{"formula": "Cu2SCl", "sg": "P-3m1", "xc": "r2SCAN, for the best-conducting or the mean polarisation", "energy of the lowest plasmon for the best-conducting or the mean polarisation [eV]": 1.73}
{"formula": "BaSn2Bi2", "sg": "R-3m", "xc": "r²SCAN", "volume [Å³/atom]": 37}
{"formula": "HgZn3BeSe5", "sg": "P1", "case": "(130) face", "xc": "r2SCAN+rVV10", "surface energy [J/m2]": 0.5}
{"formula": "ZnAs2", "sg": "C2/c", "xc": "r²SCAN", "shear modulus [GPa]": 39, "Young's modulus [GPa]": 98}
{"formula": "beta-PtO2", "sg": "Pnnm", "xc": "r²SCAN", "magnetic moment [μB/atom]": 0.0}
{"formula": "NaInSb2", "sg": "P-42_1m", "xc": "r2SCAN+rVV10", "formation energy [eV/atom]": -0.3}
{"formula": "BiCuTeSe", "sg": "R3m", "case": "temperature: 300, bands: hse06", "xc": "derived from Boltzmann transport at a constant relaxation time (r2SCAN's bands fitted to HSE06's, with spin-orbit coupling), and from Boltzmann transport with scattering in proportion to the density of states (r2SCAN's bands fitted to HSE06's, with spin-orbit coupling)", "Seebeck coefficient without doping at 300 K on which both models agree [μV/K]": -102}
{"formula": "NbFeRuAl", "sg": "P4/nmm", "case": "(113) face, nonmagnetic calculation", "xc": "r²SCAN", "work function [eV]": 4.2}
{"formula": "Lu2O2(O2)", "sg": "P-3m1", "xc": "r²SCAN", "magnetic moment [μB/atom]": 0.0}
{"formula": "RbTlIn2Se4", "sg": "I422", "xc": "r2SCAN+rVV10", "volume [Å³/atom]": 29}
{"formula": "BaSrGaTaO6", "sg": "F-43m", "case": "(111) face", "xc": "r²SCAN", "surface energy [J/m2]": 1.5}
{"formula": "LuHfOsB2", "sg": "P4/mbm", "xc": "r²SCAN", "volume [Å³/atom]": 13}
{"formula": "Ba3NTe", "sg": "P6_3/mmc", "xc": "r2SCAN+rVV10", "remark": "the magnetic order is undecided", "magnetic moment [μB/atom]": 0.1}
{"formula": "Li3Y13O10N6", "sg": "R-3m", "xc": "r²SCAN", "magnetic moment [μB/atom]": 0.0}
{"formula": "InGe2Se", "sg": "P3m1", "xc": "HSE06+D3", "computed band gap with spin-orbit coupling [eV]": 0.84, "energy above competing phases [meV/atom]": 11}
{"formula": "CoBO3", "sg": "R-3c", "xc": "r2SCAN+U", "density [g/cm³]": 4.99, "energy above competing phases [meV/atom]": 49}